Relaxed structures from a DFT study of Hf on Si's site near the interface of orthorhombic Hf0.5Zr0.5O2(100) on amorphous SiO2

They can include metastable forms and reference structures, such as a clean host or a free molecule. Learned potentials proposed many of the starting structures, and made any amorphous part.

A periodic cell (Hf26O174Si36Zr25, charge +2), relaxed in r2SCAN:
261
Lattice="11.3069 0 0 0.0483 11.343 0 0 0 25.8547" pbc="T T T"
O 2.826 5.866 0.005
O 6.794 1.009 0.116
O 11.301 10.158 0.084
O 4.847 7.633 0.192
O 7.228 8.733 0.222
O 9.354 1.832 0.308
O 5.005 4.155 0.332
O 2.577 10.964 0.276
O 0.293 6.527 0.513
Zr 9.15 4.041 1.012
Zr 2.415 1.634 1.117
Zr 4.689 5.827 1.23
Zr 0.056 8.476 1.23
Hf 3.583 9.303 1.153
Zr 6.856 10.642 1.242
Hf 5.965 2.765 1.3
Hf 10.469 0.506 1.417
Hf 1.395 5.082 1.384
Hf 8.29 7.32 1.355
O 4.329 1.548 1.675
O 8.812 10.677 1.713
O 11.021 3.848 1.766
O 6.598 6.198 1.828
O 1.912 8.414 1.973
O 7.708 3.306 2.401
O 5.35 10.047 2.41
O 0.893 1.038 2.473
O 2.066 3.296 2.483
O 3.127 5.529 2.536
O 8.886 5.578 2.608
O 9.951 7.84 2.558
O 6.521 0.998 2.716
O 4.209 7.861 2.689
O 11.053 10.155 2.698
O 5.285 4.035 2.945
O 7.531 8.61 2.936
O 3.014 10.774 2.925
O 9.802 1.652 3.045
O 0.771 6.124 3.066
Zr 4.677 0.485 3.63
Zr 0.233 2.814 3.648
Zr 7.066 5.099 3.658
Zr 2.501 7.354 3.745
Zr 9.282 9.639 3.73
Hf 7.972 1.784 4.024
Hf 3.489 4.029 4.039
Hf 5.719 8.552 3.973
Hf 1.269 10.848 4.011
Hf 10.286 6.28 4.069
O 3.556 1.969 4.424
O 10.345 4.208 4.503
O 5.846 6.5 4.469
O 1.312 8.797 4.535
O 8.132 11.074 4.502
O 0.523 1.257 5.022
O 7.313 3.528 5.038
O 5.089 10.307 5.012
O 2.82 5.767 5.095
O 9.596 8.059 5.067
O 1.706 3.523 5.225
O 8.497 5.797 5.24
O 6.21 1.261 5.317
O 3.978 8.056 5.28
O 10.752 10.351 5.281
O 9.196 1.984 5.737
O 4.722 4.213 5.703
O 0.224 6.506 5.724
O 7.006 8.787 5.658
O 2.524 11.071 5.681
Zr 2.328 1.78 6.309
Zr 9.114 4.047 6.337
Zr 4.605 6.317 6.329
Zr 0.091 8.611 6.323
Zr 6.881 10.862 6.307
Hf 10.377 0.604 6.641
Hf 8.141 7.399 6.632
Hf 3.673 9.666 6.64
Hf 5.88 2.841 6.685
Hf 1.381 5.103 6.677
O 6.457 6.201 7.109
O 1.951 8.547 7.137
O 4.161 1.706 7.173
O 10.97 3.952 7.154
O 8.702 10.801 7.168
O 0.853 1.098 7.595
O 7.642 3.404 7.723
O 3.161 5.636 7.692
O 9.914 7.924 7.657
O 5.43 10.21 7.657
O 11.049 10.196 7.85
O 2.011 3.369 7.942
O 8.793 5.663 7.864
O 4.3 7.957 7.868
O 6.551 1.136 7.983
O 0.77 6.235 8.348
O 7.526 8.539 8.321
O 9.78 1.734 8.416
O 5.249 3.926 8.417
O 3.082 10.797 8.37
Zr 2.525 7.415 8.911
Zr 9.227 9.717 8.926
Zr 4.773 0.622 8.993
Zr 0.193 2.872 8.981
Zr 6.956 5.192 8.954
Hf 10.231 6.393 9.212
Hf 1.24 10.803 9.174
Hf 5.718 8.681 9.315
Hf 7.953 1.907 9.388
Hf 3.438 4.013 9.383
O 5.708 6.585 9.684
O 1.215 8.745 9.655
O 10.305 4.331 9.82
O 3.543 1.948 9.992
O 8.297 11.26 9.97
O 0.641 1.198 10.116
O 9.616 8.136 10.247
O 2.74 5.808 10.272
O 5.171 10.443 10.263
O 7.311 3.682 10.429
O 8.424 5.959 10.434
O 10.727 10.367 10.385
O 3.904 8.187 10.543
O 1.621 3.531 10.64
O 6.201 1.433 10.653
O 7.05 8.938 10.937
O 11.322 6.529 11.032
O 4.675 4.282 11.063
O 2.269 10.817 11.13
O 9.18 2.192 11.162
Zr 2.193 1.534 11.542
Zr 9.042 4.272 11.54
Zr 4.458 6.392 11.476
Zr 0.147 8.651 11.475
Hf 10.023 0.4 11.699
Zr 6.752 10.939 11.719
Hf 1.255 5.267 11.89
Hf 8.251 7.549 11.87
Hf 5.902 3.024 12.159
O 6.39 6.403 12.163
O 1.847 8.196 12.293
Hf 3.359 9.491 12.352
O 10.891 3.996 12.494
O 0.294 1.476 12.623
O 8.484 11.1 12.606
O 3.029 5.808 12.878
O 9.902 8.181 12.904
O 3.486 0.965 12.98
O 10.999 10.32 12.967
O 8.775 5.802 13.05
O 5.179 10.366 13.111
O 6.092 1.248 13.181
O 4.611 7.767 13.189
O 1.903 3.276 13.294
O 7.438 3.814 13.256
Si 0.288 2.877 13.412
O 7.292 8.315 13.536
O 4.53 3.41 13.599
Si 6.103 7.269 13.583
Si 4.798 0.474 13.82
O 0.811 5.852 13.801
Si 10.339 9.281 14.045
Si 7.779 5.159 14.193
O 2.686 9.857 14.191
Si 3.166 3.499 14.425
Si 2.284 6.126 14.372
O 6.451 6.045 14.621
O 10.969 2.715 14.834
O 0.297 8.705 14.852
O 9.194 9.615 15.132
O 2.893 4.878 15.217
O 2.529 7.452 15.243
Si 1.861 8.939 15.224
O 4.725 0.595 15.443
O 2.861 2.323 15.498
O 8.586 4.968 15.573
O 0.252 0.325 15.957
Si 10.993 1.819 16.176
Si 4.087 1.769 16.398
O 5.104 3.045 16.515
O 9.425 7.364 16.477
O 9.44 1.731 16.6
Si 9.189 8.968 16.635
O 1.755 9.624 16.714
Si 9.308 5.784 16.795
O 10.727 5.057 17.062
Si 0.492 10.551 17.142
O 0.54 2.679 17.244
O 7.79 9.215 17.45
O 10.429 9.698 17.399
O 7.426 3.049 17.644
Si 5.936 3.617 17.78
O 3.63 1.363 17.913
Si 8.734 2.201 17.973
O 6.006 5.231 17.97
Si 11.117 3.855 18.084
O 8.552 5.594 18.206
O 0.703 0.095 18.486
O 8.302 0.853 18.733
O 9.816 3.131 18.77
Si 7.17 8.988 18.947
Si 7.159 5.845 18.964
O 5.238 3.007 19.102
O 0.832 4.428 19.169
O 7.153 7.414 19.278
O 5.626 9.396 19.282
Si 4.06 1.945 19.389
O 1.529 7.037 19.38
O 0.518 9.369 19.893
O 3.168 9.071 20.045
O 8.078 9.867 19.967
Si 0.36 10.966 19.98
Si 8.579 0.037 20.088
Si 1.411 5.589 20.088
Si 1.73 8.391 20.247
O 4.653 0.765 20.305
O 10.143 0.02 20.428
O 2.958 2.67 20.368
O 7.025 5.045 20.362
O 2.892 5.236 20.623
Si 4.697 9.063 20.575
O 1.285 0.249 21.102
O 7.875 0.872 21.254
O 5.02 7.637 21.299
Si 3.306 3.893 21.409
O 0.455 5.706 21.403
O 4.883 3.886 21.65
Si 6.356 4.53 21.734
O 1.501 8.065 21.831
O 4.888 10.115 21.805
Si 4.654 0.371 21.877
O 7.291 3.322 22.272
Si 0.524 6.941 22.439
Si 7.281 1.716 22.456
Si 1.691 0.622 22.598
O 3.293 0.785 22.647
O 5.798 1.132 22.724
O 6.196 5.789 22.754
Si 5.235 7.095 22.807
O 2.564 3.917 22.869
O 10.337 7.224 22.956
O 1.008 1.976 23.194
O 3.809 6.808 23.538
O 6.031 8.196 23.719
O 1.31 10.811 23.671
O 8.218 1.429 23.757
O 1.211 6.568 23.905
Si 1.759 3.138 24.04
Si 2.645 6.992 24.665
Hf 10.316 6.473 24.796
O 10.608 4.335 24.884
O 0.728 4.044 25.086
Si 5.832 8.639 25.236
Si 8.001 1.861 25.267
O 2.692 2.69 25.287
O 2.486 8.459 25.322
Si 1.187 11.013 25.252
O 7.489 3.351 25.639
O 5.201 10.074 25.655
O 0.607 1.126 25.799
O 8.713 5.742 25.845
O 9.714 8.068 25.83

A periodic cell (Hf26O174Si36Zr25, charge +2), relaxed in r2SCAN:
261
Lattice="11.3069 0 0 0.0483 11.343 0 0 0 25.8547" pbc="T T T"
O 2.901 5.95 0.011
O 6.664 0.999 0.182
O 7.771 5.834 0.174
O 9.234 1.882 0.335
O 4.922 7.642 0.253
O 7.236 8.877 0.303
O 2.408 10.898 0.301
O 4.88 4.176 0.377
O 0.325 6.481 0.361
Zr 2.311 1.768 0.945
Zr 8.989 4.144 0.869
Zr 11.236 8.289 1.002
Hf 3.501 9.33 1.124
Hf 1.324 5.02 1.195
Hf 5.829 2.753 1.324
Zr 4.623 5.86 1.312
Zr 6.776 10.677 1.335
Hf 10.404 0.529 1.399
Hf 8.115 7.38 1.481
O 10.883 3.888 1.681
O 8.741 10.746 1.74
O 4.152 1.597 1.773
O 1.78 8.41 1.822
O 6.395 6.438 2.168
O 0.838 1.075 2.415
O 7.563 3.332 2.402
O 5.215 10.035 2.401
O 1.953 3.316 2.501
O 2.997 5.531 2.496
O 9.871 7.901 2.491
O 8.78 5.618 2.586
O 4.06 7.864 2.694
O 10.988 10.213 2.657
O 6.385 1.011 2.762
O 2.921 10.708 2.946
O 9.728 1.671 3.036
O 5.181 4.111 2.958
O 0.655 6.157 3.021
O 7.441 8.763 2.982
Zr 4.514 0.485 3.633
Zr 0.137 2.853 3.571
Zr 6.994 5.094 3.694
Zr 2.33 7.347 3.672
Zr 9.258 9.699 3.694
Hf 7.889 1.805 4.012
Hf 3.368 4.059 4.016
Hf 10.222 6.3 4.018
Hf 5.601 8.537 3.97
Hf 1.167 10.887 3.955
O 3.473 2.003 4.457
O 10.257 4.242 4.484
O 1.207 8.817 4.488
O 8.085 11.118 4.513
O 5.774 6.517 4.575
O 0.449 1.297 4.991
O 9.524 8.084 5.027
O 5.024 10.312 5.009
O 7.231 3.533 5.066
O 2.734 5.801 5.069
O 1.616 3.557 5.229
O 8.412 5.818 5.239
O 6.136 1.277 5.342
O 3.884 8.079 5.285
O 10.685 10.383 5.268
O 9.131 2.022 5.728
O 4.627 4.233 5.709
O 0.146 6.53 5.705
O 6.917 8.806 5.673
O 2.46 11.1 5.659
Zr 2.259 1.809 6.279
Zr 9.055 4.073 6.32
Zr 4.529 6.341 6.314
Zr 11.33 8.631 6.285
Zr 6.816 10.879 6.284
Hf 10.317 0.639 6.605
Hf 1.311 5.13 6.648
Hf 8.07 7.426 6.603
Hf 3.605 9.693 6.613
Hf 5.802 2.867 6.675
O 6.388 6.245 7.136
O 1.878 8.575 7.12
O 4.086 1.739 7.191
O 10.903 3.987 7.153
O 8.642 10.843 7.163
O 0.783 1.128 7.582
O 9.841 7.962 7.634
O 7.579 3.434 7.726
O 3.082 5.659 7.683
O 5.365 10.239 7.666
O 10.994 10.223 7.83
O 1.944 3.399 7.945
O 8.739 5.693 7.856
O 4.232 7.988 7.88
O 6.482 1.166 7.995
O 0.708 6.285 8.331
O 7.472 8.583 8.333
O 9.724 1.767 8.41
O 5.196 3.973 8.419
O 3.022 10.828 8.361
Zr 6.906 5.224 8.933
Zr 2.462 7.436 8.884
Zr 9.175 9.762 8.894
Zr 4.708 0.643 8.979
Zr 0.136 2.899 8.963
Hf 1.18 10.856 9.139
Hf 10.177 6.436 9.184
Hf 5.66 8.721 9.3
Hf 7.892 1.939 9.364
Hf 3.384 4.045 9.359
O 5.673 6.634 9.693
O 1.187 8.797 9.653
O 10.286 4.382 9.822
O 3.502 1.985 9.986
O 8.239 11.289 9.966
O 0.599 1.237 10.114
O 9.581 8.178 10.234
O 2.705 5.84 10.259
O 5.094 10.468 10.303
O 7.275 3.716 10.43
O 8.388 5.995 10.416
O 10.682 10.409 10.366
O 1.584 3.564 10.647
O 3.857 8.215 10.554
O 6.159 1.468 10.659
O 11.308 6.588 11.012
O 6.998 8.97 10.954
O 9.153 2.23 11.142
O 4.638 4.312 11.059
O 2.249 10.874 11.109
Zr 0.108 8.707 11.446
Zr 2.17 1.576 11.534
Zr 9.02 4.303 11.516
Zr 4.442 6.412 11.463
Hf 10.001 0.452 11.68
Zr 6.731 10.994 11.714
Hf 8.232 7.577 11.835
Hf 1.217 5.298 11.857
Hf 5.891 3.073 12.147
O 6.379 6.402 12.169
O 1.844 8.281 12.275
Hf 3.398 9.562 12.254
O 10.867 4.033 12.502
O 0.271 1.514 12.617
O 8.468 11.144 12.6
O 2.984 5.852 12.847
O 9.878 8.219 12.885
O 10.978 10.355 12.943
O 3.476 1.024 12.985
O 8.78 5.847 13.014
O 5.163 10.42 13.13
O 6.083 1.3 13.179
O 7.448 3.85 13.249
O 4.612 7.783 13.182
O 1.889 3.306 13.307
Si 0.272 2.912 13.41
O 7.271 8.35 13.519
O 4.533 3.477 13.607
Si 6.098 7.275 13.579
Si 4.789 0.537 13.831
O 0.778 5.918 13.782
Si 10.333 9.311 14.024
O 2.67 9.889 14.111
Si 7.823 5.189 14.177
Si 2.261 6.171 14.342
Si 3.162 3.551 14.421
O 6.51 6.086 14.639
O 10.965 2.732 14.837
O 0.307 8.749 14.819
O 9.2 9.618 15.129
O 2.871 4.936 15.195
O 2.539 7.495 15.2
Si 1.874 8.976 15.175
O 4.749 0.684 15.457
O 2.914 2.409 15.537
O 8.701 4.992 15.514
O 0.355 0.318 15.884
Si 11.081 1.798 16.15
Si 4.139 1.862 16.437
O 9.554 7.362 16.449
O 9.556 1.616 16.628
O 5.167 3.123 16.623
Si 9.262 8.954 16.624
Si 9.461 5.773 16.732
O 1.817 9.643 16.669
O 10.878 5.043 17.02
Si 0.555 10.572 17.104
O 0.645 2.665 17.195
O 7.859 9.156 17.444
O 10.495 9.713 17.369
O 7.589 3.044 17.525
Si 6.112 3.548 17.869
O 3.686 1.46 17.953
Si 8.854 2.174 17.964
Si 11.245 3.837 18.056
O 8.713 5.545 18.133
O 6.161 5.135 18.239
O 0.729 0.16 18.421
O 9.934 3.121 18.735
O 8.362 0.893 18.794
Si 7.239 8.905 18.935
Si 7.429 5.795 19.04
O 5.598 2.742 19.18
O 0.951 4.344 19.183
O 5.645 9.097 19.239
O 7.44 7.364 19.335
Si 4.271 1.852 19.436
O 1.541 6.929 19.509
O 0.891 9.431 19.765
Si 0.489 10.973 19.924
O 8.006 9.891 19.959
Si 8.708 11.334 20.088
O 4.643 0.482 20.186
Si 1.404 5.476 20.213
O 10.265 11.123 20.339
Si 1.773 8.268 20.391
O 3.322 8.706 20.43
O 3.4 2.682 20.549
O 7.557 5.052 20.477
Si 4.905 8.809 20.661
O 2.859 5.18 20.839
O 1.276 0.401 21.059
O 8.093 0.815 21.333
O 5.444 7.446 21.4
Si 3.643 3.969 21.53
O 5.194 4.401 21.537
O 0.368 5.567 21.456
Si 4.756 0.156 21.774
Si 6.755 4.581 21.78
O 5.249 9.948 21.775
O 1.177 8.038 21.879
O 7.436 3.241 22.331
O 5.802 1.154 22.503
Si 7.342 1.627 22.46
O 3.376 0.344 22.551
Si 1.79 0.588 22.569
Si 0.481 6.745 22.578
O 6.835 5.816 22.943
Si 5.605 6.995 22.934
O 3.228 3.81 23.095
O 10.298 6.983 23.128
O 1.421 2.054 23.163
O 4.175 6.672 23.605
O 1.215 10.842 23.614
O 1.556 6.356 23.722
O 8.102 1.278 23.844
O 6.333 8.125 23.865
Si 2.414 2.896 24.159
Hf 8.903 6.314 24.351
Si 2.825 6.92 24.546
O 9.719 4.688 24.91
O 3.308 1.844 25.004
O 2.645 8.413 25.158
Si 1.067 10.971 25.204
Si 7.873 1.828 25.316
Si 5.859 8.68 25.311
O 1.708 3.571 25.524
O 7.295 3.304 25.61
O 5.139 10.085 25.633
O 0.492 1.091 25.729
O 9.461 7.677 25.74
O 11.17 10.059 25.815

A periodic cell (Hf26O174Si36Zr25, charge +3, net moment 1 μB), relaxed in r2SCAN:
261
Lattice="11.3069 0 0 0.0483 11.343 0 0 0 25.8547" pbc="T T T"
O 6.661 1.006 0.173
O 7.784 5.792 0.155
O 4.633 7.763 0.222
O 0.222 6.398 0.333
O 2.393 10.831 0.307
O 9.231 1.9 0.365
O 4.84 4.21 0.394
O 7.074 8.825 0.359
Zr 2.325 1.772 0.944
Zr 8.98 4.112 0.961
Zr 11.277 8.208 0.952
Hf 1.3 5.015 1.178
Hf 5.807 2.791 1.324
Zr 4.565 5.927 1.259
Zr 6.787 10.712 1.333
Hf 10.42 0.513 1.408
Hf 3.545 9.508 1.365
Hf 8.128 7.41 1.474
O 10.878 3.868 1.676
O 1.853 8.396 1.721
O 8.739 10.719 1.718
O 4.162 1.589 1.804
O 6.402 6.387 2.019
O 0.857 1.071 2.432
O 7.572 3.357 2.403
O 1.952 3.332 2.517
O 2.995 5.555 2.466
O 9.898 7.909 2.459
O 5.277 10.091 2.501
O 8.775 5.637 2.587
O 10.984 10.242 2.692
O 6.419 1.051 2.759
O 4.096 7.902 2.758
O 9.734 1.674 3.039
O 5.186 4.091 2.982
O 0.658 6.194 2.99
O 7.464 8.701 3.018
O 2.957 10.722 3.002
Zr 0.154 2.85 3.584
Zr 4.594 0.557 3.701
Zr 6.973 5.118 3.689
Zr 2.335 7.355 3.667
Zr 9.264 9.698 3.702
Hf 7.917 1.821 4.019
Hf 3.369 4.075 4.008
Hf 10.229 6.316 4.011
Hf 5.624 8.574 4.039
Hf 1.163 10.907 3.987
O 3.477 2.022 4.484
O 10.273 4.255 4.475
O 5.79 6.54 4.544
O 1.221 8.827 4.476
O 8.08 11.123 4.516
O 0.449 1.312 5.011
O 2.746 5.817 5.046
O 9.54 8.092 5.024
O 7.244 3.555 5.055
O 5.022 10.349 5.074
O 1.625 3.568 5.239
O 8.425 5.832 5.238
O 6.127 1.298 5.33
O 3.907 8.093 5.324
O 10.697 10.391 5.286
O 9.134 2.029 5.74
O 4.636 4.253 5.708
O 0.164 6.542 5.692
O 6.932 8.833 5.709
O 2.45 11.11 5.694
Zr 2.268 1.821 6.302
Zr 9.063 4.091 6.318
Zr 4.542 6.348 6.321
Zr 0.036 8.639 6.291
Zr 6.824 10.907 6.311
Hf 10.323 0.649 6.625
Hf 1.313 5.139 6.644
Hf 8.087 7.43 6.611
Hf 3.613 9.707 6.646
Hf 5.807 2.895 6.682
O 6.403 6.251 7.131
O 1.879 8.597 7.14
O 4.099 1.756 7.218
O 10.909 3.998 7.16
O 8.648 10.854 7.179
O 0.789 1.139 7.597
O 9.856 7.969 7.637
O 7.587 3.45 7.722
O 3.083 5.673 7.665
O 5.39 10.248 7.723
O 10.995 10.228 7.849
O 8.758 5.704 7.865
O 4.234 7.998 7.902
O 6.492 1.178 7.986
O 1.95 3.409 7.954
O 0.712 6.3 8.326
O 7.487 8.569 8.347
O 9.733 1.783 8.418
O 5.206 3.998 8.414
O 3.037 10.851 8.376
Zr 6.922 5.242 8.937
Zr 2.459 7.434 8.886
Zr 9.174 9.758 8.903
Zr 4.722 0.65 9
Zr 0.146 2.912 8.974
Hf 1.19 10.869 9.144
Hf 10.192 6.449 9.203
Hf 5.677 8.722 9.317
Hf 7.903 1.948 9.361
Hf 3.399 4.046 9.362
O 5.684 6.65 9.696
O 1.218 8.809 9.702
O 10.331 4.412 9.859
O 3.521 1.992 10.002
O 8.239 11.293 9.973
O 0.598 1.247 10.123
O 2.719 5.833 10.246
O 9.606 8.186 10.251
O 7.286 3.721 10.42
O 8.406 6.001 10.423
O 10.684 10.418 10.379
O 5.022 10.461 10.391
O 6.168 1.461 10.643
O 3.845 8.212 10.561
O 1.602 3.55 10.656
O 7.005 8.994 10.948
O 0.081 6.644 11.024
O 9.154 2.231 11.143
O 4.657 4.317 11.053
O 2.252 10.898 11.075
Zr 2.175 1.58 11.543
Zr 9.016 4.307 11.532
Zr 4.454 6.406 11.47
Zr 0.098 8.751 11.455
Hf 10.013 0.466 11.693
Zr 6.775 10.998 11.722
Hf 1.204 5.269 11.855
Hf 8.22 7.585 11.855
Hf 5.9 3.07 12.131
Hf 3.543 9.646 12.12
O 6.389 6.396 12.165
O 1.917 8.416 12.383
O 10.861 4.01 12.514
O 0.278 1.499 12.622
O 8.492 11.146 12.622
O 2.973 5.845 12.817
O 9.878 8.227 12.876
O 3.493 0.926 12.97
O 8.782 5.841 13.021
O 10.994 10.348 12.957
O 6.106 1.297 13.162
O 7.446 3.847 13.238
O 4.625 7.785 13.158
O 5.216 10.399 13.175
O 1.882 3.264 13.327
Si 0.259 2.89 13.431
O 7.291 8.322 13.534
O 4.513 3.417 13.573
Si 6.104 7.273 13.584
Si 4.829 0.533 13.835
O 0.784 5.875 13.778
Si 10.324 9.306 14.031
O 2.569 9.818 13.965
Si 7.809 5.186 14.178
Si 2.267 6.128 14.324
Si 3.165 3.512 14.425
O 6.48 6.058 14.63
O 10.914 2.668 14.836
O 0.282 8.677 14.807
Si 1.849 8.901 15.118
O 2.898 4.908 15.178
O 2.562 7.457 15.167
O 9.219 9.638 15.151
O 4.784 0.689 15.457
O 2.926 2.377 15.544
O 8.679 4.987 15.515
O 0.357 0.272 15.899
Si 11.051 1.739 16.155
Si 4.17 1.864 16.441
O 9.552 7.354 16.424
O 5.173 3.148 16.606
Si 9.29 8.946 16.635
O 1.874 9.613 16.581
O 9.541 1.543 16.669
Si 9.46 5.768 16.719
O 10.873 5.016 16.97
Si 0.617 10.511 17.093
O 0.631 2.611 17.178
O 10.561 9.653 17.376
O 7.606 3.1 17.469
O 7.898 9.172 17.466
Si 6.129 3.592 17.84
O 3.737 1.456 17.957
Si 8.829 2.196 17.96
Si 11.253 3.817 18.008
O 8.741 5.577 18.143
O 6.182 5.178 18.216
O 0.9 0 18.443
O 9.94 3.129 18.712
O 8.235 0.979 18.823
Si 7.254 8.934 18.948
Si 7.446 5.828 19.035
O 1.026 4.341 19.066
O 5.629 2.792 19.16
O 5.652 9.125 19.237
Si 4.326 1.871 19.431
O 7.451 7.393 19.358
O 1.608 6.938 19.507
Si 0.492 10.938 19.945
O 0.75 9.357 20.012
O 8.008 9.934 19.97
Si 8.633 0.051 20.072
Si 1.397 5.457 20.138
O 4.726 0.515 20.192
O 10.259 11.245 20.188
O 3.299 8.797 20.427
O 3.437 2.684 20.541
O 7.561 5.075 20.471
Si 1.787 8.237 20.463
Si 4.892 8.858 20.649
O 2.771 5.136 20.919
O 1.248 0.399 21.079
O 0.223 5.542 21.261
O 8.128 0.832 21.373
O 5.391 7.478 21.388
Si 3.647 3.953 21.546
O 5.179 4.466 21.514
Si 4.78 0.183 21.78
Si 6.745 4.611 21.763
O 5.261 9.97 21.782
O 1.331 7.832 21.98
O 7.409 3.272 22.331
O 3.382 0.362 22.523
O 5.821 1.161 22.541
Si 7.354 1.656 22.475
Si 0.447 6.559 22.5
Si 1.793 0.59 22.574
O 6.818 5.873 22.921
Si 5.536 6.99 22.906
O 3.312 3.734 23.126
O 10.299 6.916 23.088
O 1.424 2.055 23.171
O 4.107 6.545 23.512
O 1.461 5.902 23.592
O 1.239 10.833 23.627
O 8.131 1.334 23.858
O 6.179 8.116 23.914
Si 2.443 2.852 24.18
Hf 8.817 6.519 24.279
Si 2.695 6.618 24.343
O 2.258 8.168 24.785
O 9.513 4.83 24.919
O 3.294 1.774 25.027
Si 1.059 10.95 25.216
Si 7.874 1.851 25.333
Si 5.7 8.722 25.348
O 1.729 3.543 25.542
O 7.282 3.315 25.648
O 0.491 1.07 25.747
O 9.37 7.784 25.686
O 5.076 10.165 25.718
O 2.838 5.94 25.798
O 11.169 10.031 25.824
